Simulation summary

Formula  Case  Method  Remark  Ligand uptake energy (negative = exothermic) [eV]
LaF3(0001)  reaction La* + F* + HBr(g) → LaBr* + HF(g) at a top La atom (originally bonded to 9 F), surface unit cell of 1.33 nm²  HSE06-D3(BJ)//r²SCAN+rVV10  not checked against measurements  -0.42
Cu(111) with an adatom  reaction Cu(hfac)* + PMe3(g) → Cu(hfac)(PMe3)* at the added Cu atom (originally bonded to 3 Cu), 1.37 nm² cell  r²SCAN+rVV10  not checked against measurements; a state may be metastable  -1.75
fluorinated rutile SnO2(110) (9.3 F/nm²)  reaction Sn(hfac)3* + F* + Hhfac(g) → Sn(hfac)4* + HF(g) at a top Sn atom (originally bonded to 5 O and 1 F), surface unit cell of 1.29 nm²  rev-vdW-DF2//r²SCAN+rVV10  not checked against measurements; a state may be metastable; crowded by its periodic images; sensitive to the slab's thickness; the last uptake includes an O atom's return to its site  1.44
fluorinated α-phase Al2O3(0001) with 10.2 F per square nanometre  reaction Al(HCOO)* + F* + HCOOH(g) → Al(HCOO)2* + HF(g) at a top Al atom (originally bonded to 3 F and 3 O), restructured surface, 1.37 nm² supercell  HSE06-D3(BJ)//r²SCAN+rVV10  not checked against measurements; the starting site has a lower form; the surface has many rebuilt forms, and lower ones may exist  -0.67